{"compound": "Cs3 F4 Tl1", "space_group": "R3m", "system": "+2% biaxial strain in the (0001) plane", "method": "HSE06", "lowest zone-centre optic mode frequency (negative when imaginary) [1/cm]": 36.86}
{"compound": "Al3 Ga2 Sb5", "space_group": "I-4m2", "method": "r2SCAN", "lowest zone-centre optic mode frequency (negative when imaginary) [1/cm]": 48.28, "orientation-averaged phonon thermal conductivity at 300 K [W m⁻¹ K⁻¹]": 36.82, "300 K lattice thermal conductivity (LTC) transverse to the c axis [W m⁻¹ K⁻¹]": 41.47, "isotropic average of the lattice thermal conductivity tensor at 300 K in the absence of isotopic disorder [W m⁻¹ K⁻¹]": 37.57}
{"compound": "Y2Ru2Ga", "space_group": "Immm", "method": "PBEsol", "lowest zone-centre optic mode frequency (negative when imaginary) [1/cm]": 98.93}
{"compound": "B2 O6 Sn1 Ti1", "space_group": "R-3", "method": "PBEsol", "lowest zone-centre optic mode frequency (negative when imaginary) [1/cm]": -31.27, "average ε_∞": 5.896, "directionally averaged long-wavelength refractive index": 2.428, "Δn (n_e − n_o)": -0.066}
{"compound": "As1 Ga4 P2 Sb1", "space_group": "P3m1", "method": "r2SCAN", "lowest zone-centre optic mode frequency (negative when imaginary) [1/cm]": 44.43, "orientation-averaged phonon thermal conductivity at 300 K [W m⁻¹ K⁻¹]": 25.55, "300 K lattice thermal conductivity (LTC) transverse to the c axis [W m⁻¹ K⁻¹]": 29.05, "isotropic average of the lattice thermal conductivity tensor at 300 K in the absence of isotopic disorder [W m⁻¹ K⁻¹]": 26.28}
{"compound": "Ba2 O3 Sr1", "space_group": "P-3m1", "method": "PBEsol", "lowest zone-centre optic mode frequency (negative when imaginary) [1/cm]": 56.87, "average ε_∞": 4.186, "linear CTE α_avg (300 K) [ppm/°C]": 14.11, "CTE perpendicular to c at 300 K [ppm/°C]": 14.01, "linear expansion coefficient α_∥c at 300 K [ppm/°C]": 14.30, "Grüneisen γ(300 K)": 1.743}
{"compound": "Sb2 Se2 Te1", "space_group": "R-3m", "system": "+1.5% shear strain between [11-20] and [0001]", "method": "r2SCAN+D3(BJ)", "lowest zone-centre optic mode frequency (negative when imaginary) [1/cm]": 46.76}
{"compound": "Au1 Pt5", "space_group": "P4/mmm", "system": "+1.2% biaxial strain in the (001) plane", "method": "SevenNet-0 (machine-learned potential)", "lowest zone-centre optic mode frequency (negative when imaginary) [1/cm]": 39.87}
{"compound": "Co4 Ga1 Lu1", "space_group": "F-43m", "method": "PBEsol", "lowest zone-centre optic mode frequency (negative when imaginary) [1/cm]": 115.2}
{"compound": "Mo1 Si4 V2 W1", "space_group": "Pmm2", "method": "MACE-MPA-0 (machine-learned potential)", "lowest zone-centre optic mode frequency (negative when imaginary) [1/cm]": -160.9}
{"compound": "HgMg5S4Te2", "space_group": "R3", "method": "PET-MAD-S 1.6+D3(BJ) (machine-learned potential)", "lowest zone-centre optic mode frequency (negative when imaginary) [1/cm]": 44.09}
{"compound": "Au1 V1", "space_group": "Cmmm", "method": "PET-OMAD-S (machine-learned potential)", "lowest zone-centre optic mode frequency (negative when imaginary) [1/cm]": 35.83}